Computed values

DFT (r2SCAN) run on CaMg5Ga2(010) surface (space group No. 71), 12.6 Å slab finished: average nearest-neighbor distance = 2.824 Å, slab thickness d between the centres of the outermost atoms = 11.32 Å, minimum nearest-neighbour distance = 2.740 Å
DFT (PBEsol) run on UCu2Ge2 (space group I4/mmm), (100) surface, 6.0 Å film finished: net magnetization = 0.57 μB per atom
DFT (PBEsol) run on TaPd6Zn (space group No. 123) finished: volume = 14.6 Å³/atom
DFT (r2SCAN) run on Rh3Ga4 (space group No. 166) finished: cell length a = 4.204 Å, c-axis lattice parameter = 20.30 Å
HISS run on Sr2MnZnO2S2 (space group Cm), Hg substituting for Zn, 1 in 4 finished: calculated width of the largest electronic gap close to EF = 3.364 eV, calculated E_gap (HOMO-LUMO) = 3.364 eV, total spin magnetic moment of the cell = 0.000 Bohr magnetons, highest spin moment of any atom = 4.114 Bohr magnetons
HSE12 run on GaTaO4 (space group Pna21), (010) surface, 9.3 Å film finished: electron affinity = 4.11 eV
hybrid DFT (HSE06) run on Li2ZnGeS4 (space group No. 7) finished: calculated width of the largest electronic gap close to EF = 3.909 eV, calculated E_gap (HOMO-LUMO) = 3.909 eV; vs lab value: band gap 3.49 eV (β, monoclinic)
DFT (r2SCAN) run on Ga4B4P5TeSb2 (space group P1), close pair finished: calculated E_gap (HOMO-LUMO) = 0.000 eV
HSE12 run on Hf2AlN MAX phase (space group No. 194), point defect Al_Hf^0, 32-atom supercell finished: electronic DOS in a window of about ±0.4 eV centered on the Fermi energy = 0.250 states/eV per atom
PBEsol+DMFT run on MnFe3 (space group No. 123) finished: largest long-lived d-shell local moment in the paramagnetic state = 1.789 Bohr magnetons, instantaneous d-shell moment (maximum over sites) = 2.594 Bohr magnetons
hybrid DFT (HSE06) run on Sc3Pd2In3 (space group No. 189), point defect V_Pd^0, 24-atom supercell finished: electronic DOS in a window of about ±0.4 eV centered on the Fermi energy = 0.504 states/eV per atom
DFT (r2SCAN) run on TaNbGe(001) surface (space group No. 62), 12.7 Å slab finished: electronic DOS in a window of about ±0.2 eV centered on the Fermi energy = 0.544 states/eV per atom
DFT (r2SCAN) run on WSTe, point defect Mo_W (6-fold site) in a sheet, 1 out of 12 finished: E_vac − E_VBM = 5.14 eV
hybrid DFT (HSE06) run on Ta5Pt (space group Cmmm), (100) surface, 10.0 Å film finished: electronic DOS in a window of about ±0.2 eV centered on the Fermi energy = 0.676 states/eV per atom
DFT (r2SCAN) run on VGe2 (space group I4/mmm), (100) surface, 4.9 Å film finished: surface energy = 1.62 J/m²
hybrid DFT (HSE06) run on Y2CoNiB2N2 (space group No. 115) finished: electronic DOS in a window of about ±0.4 eV centered on the Fermi energy = 0.259 states/eV per atom
DFT (PBEsol) run on HfTiN2 (space group Pmmn) finished: electronic DOS in a window of about ±0.2 eV centered on the Fermi energy = 0.348 states/eV per atom
DFT (r2SCAN) run on La6Sn2NO (space group Fm-3m) finished: cell length a = 10.16 Å
DFT (r2SCAN) run on titanium monosilicide(010) surface (space group No. 65), 12.4 Å slab finished: average nearest-neighbor distance = 2.639 Å, slab thickness d between the centres of the outermost atoms = 10.53 Å, minimum nearest-neighbour distance = 2.638 Å
mBEEF run on Y6PtIn2 (space group P-62m), Al substituting for In, 1 in 6 finished: substitutional energy = 0.51 eV
r2SCAN+rVV10 run on Sc2CoGa (space group No. 123), point defect V_Ga^0, 32-site supercell, all Δμ = 0 relative to the elemental phases (remark: doubtful: it includes the strain energy of another functional's geometry) finished: defect formation enthalpy ΔHf = 2.03 eV
HSE06+D3(BJ) run on Cu4As4ClF19 (space group No. 1) (remark: not the ground state; doubtful) finished: calculated width of the largest electronic gap close to EF = 4.081 eV
DFT (r2SCAN) run on Ag2MoBr6 (space group R-3), sheet, 1 layer finished: electronic DOS in a window of about ±0.2 eV centered on the Fermi energy = 0.689 states/eV per atom, spin polarization near the Fermi level = 93.39 %, highest spin moment of any atom = 1.974 Bohr magnetons
hybrid DFT (HSE06) run on MgZnS2 (space group No. 122), point defect Mg_Zn^0, 32-site supercell, all Δμ = 0 relative to the elemental phases (remark: doubtful: it includes the strain energy of another functional's geometry) finished: defect formation enthalpy ΔHf = -1.17 eV